Formula  System  Functional  Remark  Thermochemical threshold at 0 K [eV]
gas-phase negative ion formation via e⁻ + CClBr → CBr + Cl⁻  -  PBE0-D3(BJ)//ωB97X-D3(BJ)  not checked against measurements  -0.09
the gas-phase dissociative ionization e⁻ + TiF2(NH3) → TiF2 + NH3⁺ + 2 e⁻  -  PBE0-D3(BJ)//ωB97X-D3(BJ)  not checked against measurements  11.25
formation of the weakly bound complex InH$_3$⁺ plus free H$_2$O and 2 outgoing electrons by electron impact on gas-phase InH$_3$(OH$_2$)  -  CCSD(T)//ωB97X-D3(BJ)  not checked against measurements  10.04
electron-attachment-induced fragmentation of vapor-phase Si(SiH$_3$)F$_3$ into Si(SiH$_3$)F$_2$⁻ and neutral F  -  CCSD(T)//ωB97X-D3(BJ)  not checked against measurements  4.95
gas-phase ion-pair dissociation e⁻ + MoO$_2$H$_2$ → Mo(O)H$_2$⁺ + O⁻ + e⁻  -  B2GP-PLYP-D3(BJ)//ωB97X-D3(BJ)  not checked against measurements  13.59
the gas-phase dissociative ionization e⁻ + Ga(NH2)3 → Ga(NH2)2⁺ + NH2 + 2 e⁻  -  PBE0-D3(BJ)//ωB97X-D3(BJ)  not checked against measurements  10.30
gas-phase dissociative ionization e⁻ + tBuOH → OtBu⁺ (rearranged) + H + 2 e⁻  parent molecule: tert-butanol  CCSD(T)//ωB97X-D3(BJ)  -  10.45
dissociative ionization of gaseous AsClBr$_2$ into AsClBr + Br⁺ + 2 e⁻ by electron impact  -  CCSD(T)//ωB97X-D3(BJ)  not checked against measurements  14.18
gas-phase ion-pair dissociation e⁻ + RhF$_4$ → RhF$_3$⁺ + F⁻ + e⁻  -  r²SCAN-D4//ωB97X-D3(BJ)  not checked against measurements; a ground state's spin is unsure  11.33
OH⁻ formation from SiF(OH)$_2$ by gas-phase DEA with loss of neutral SiF(OH)  -  ωB97M-V//ωB97X-D3(BJ)  not checked against measurements  1.48
gas-phase dissociative electron attachment e⁻ + BMe2(OCH2CF3) → BMe(OCH2CF3) + CH3⁻  -  PBE0-D3(BJ)//ωB97X-D3(BJ)  not checked against measurements  4.37
electron-attachment-induced fragmentation of vapor-phase IF$_4$ into IF$_3$⁻ and neutral F  -  B2GP-PLYP-D3(BJ)//ωB97X-D3(BJ)  not checked against measurements  -0.87
the gas-phase ion-pair formation e⁻ + Zr(MeCp)(OMe) → Zr(MeCp)⁺ + OCH3⁻ + e⁻  -  ωB97M-V//ωB97X-D3(BJ)  not checked against measurements  8.96
gas-phase ion-pair dissociation e⁻ + TaCl$_4$ → TaCl$_3$⁺ + Cl⁻ + e⁻  -  B2GP-PLYP-D3(BJ)//ωB97X-D3(BJ)  not checked against measurements  8.38
gas-phase ion-pair process e⁻ + GaH(OH)$_2$ → GaH(OH)⁺ + OH⁻ + e⁻  -  ωB97M-V//ωB97X-D3(BJ)  not checked against measurements  9.97
gas-phase dissociative ionization e⁻ + SiEt2Cl2 → SiEtCl2 + C2H5⁺ + 2 e⁻  -  r²SCAN-D4//ωB97X-D3(BJ)  not checked against measurements  11.73
reaction AlHI(g) + e⁻ → AlH⁺(g) + I(g) + 2e⁻  -  ωB97M-V//ωB97X-D3(BJ)  not checked against measurements  10.19
dissociative ionization of gaseous SnClI$_3$ into SnClI$_2$ + I⁺ + 2 e⁻ by electron impact  -  CCSD(T)//ωB97X-D3(BJ)  not checked against measurements  12.55
dissociative attachment of an electron to an isolated Ga(OSiH$_3$) molecule yielding SiH$_3$O⁻ and atomic Ga  -  ωB97M-V//ωB97X-D3(BJ)  not checked against measurements  1.82
ionizing electron–Hf(SH)$_3$ collision in the gas phase that yields the Hf(SH)$_2$ cation, a neutral SH fragment and 2 free electrons  -  PBE0-D3(BJ)//ωB97X-D3(BJ)  not checked against measurements  10.94
the gas-phase dissociative ionization e⁻ + Ru(PhEt)(dmbd) → Ru(dmbd) + PhEt⁺ + 2 e⁻  PhEt: ethylbenzene, dmbd: 2,3-dimethylbutadiene  r²SCAN-D4//ωB97X-D3(BJ)  not checked against measurements  11.62
gas-phase dissociative ionization e⁻ + iPrOH → CH3CH(CH2)OH + H⁺ + 2 e⁻  parent molecule: isopropanol  ωB97M-V//ωB97X-D3(BJ)  -  17.78
the gas-phase dissociative ionization e⁻ + GeH(NH2) → GeH⁺ + NH2 + 2 e⁻  -  r²SCAN-D4//ωB97X-D3(BJ)  not checked against measurements  11.65
ionizing electron–Mo(C$_2$H$_4$)(CO)$_3$ collision in the gas phase that yields the Mo(C$_2$H$_4$)(CO)$_2$ cation, a neutral CO fragment and 2 free electrons  -  ωB97M-V//ωB97X-D3(BJ)  not checked against measurements; far from the other functionals; a ground state's spin is unsure  8.74